DFT results

* the gas-phase dissociation GaMe2(OH2) → GaMe2 + H2O: CCSD(T)//ωB97X-D3(BJ) (remark: not checked against measurements) bond dissociation energy at 0 K 0.29 eV
* the gas-phase dissociation RuI2(CO)3 → RuI2(CO)2 + CO: B2GP-PLYP-D3(BJ)//ωB97X-D3(BJ) (remark: not checked against measurements) bond dissociation energy at 0 K 1.31 eV
* the gas-phase dissociation SnH2Br → SnHBr + H: CCSD(T)//ωB97X-D3(BJ) (remark: not checked against measurements) bond dissociation energy at 0 K 1.56 eV
* the gas-phase dissociation [LiCl]2 → LiCl + LiCl: r2SCAN-D4//ωB97X-D3(BJ) (remark: not checked against measurements) bond dissociation energy at 0 K 2.14 eV
* gas-phase dissociation SiMe3(SMe) → SiMe2(SMe) + CH3: PBE0-D3(BJ)//ωB97X-D3(BJ) (remark: not checked against measurements) bond dissociation energy at 0 K 3.70 eV
* gas-phase dissociation CuCl(PMe3) → CuCl + PMe3: ωB97M-V//ωB97X-D3(BJ) (remark: not checked against measurements) bond dissociation energy at 0 K 2.19 eV
* F atom loss from gaseous BHFCl to form BHCl: ωB97M-V//ωB97X-D3(BJ) (remark: not checked against measurements) bond dissociation energy at 0 K 7.27 eV
* the gas-phase dissociation SnF2Cl2 → SnF2Cl + Cl: CCSD(T)//ωB97X-D3(BJ) (remark: not checked against measurements) bond dissociation energy at 0 K 3.62 eV
* I atom loss from gaseous TaOI to form TaO: B2GP-PLYP-D3(BJ)//ωB97X-D3(BJ) (remark: not checked against measurements; includes a large, rough spin-orbit shift; a ground state's spin is unsure) bond dissociation energy at 0 K 3.00 eV
* gas-phase dissociation LaMe3 → LaMe2 + CH3: PBE0-D3(BJ)//ωB97X-D3(BJ) (remark: not checked against measurements) bond dissociation energy at 0 K 2.64 eV
* F atom loss from gaseous C2F5CH2OH to form CF3CFCH2OH, parent molecule: 2,2,3,3,3-pentafluoro-1-propanol: PBE0-D3(BJ)//ωB97X-D3(BJ) (remark: not checked against measurements) bond dissociation energy at 0 K 4.86 eV
* Cl atom loss from gaseous AlCl2(NiPr2) to form AlCl(NiPr2): B2GP-PLYP-D3(BJ)//ωB97X-D3(BJ) (remark: not checked against measurements) bond dissociation energy at 0 K 5.05 eV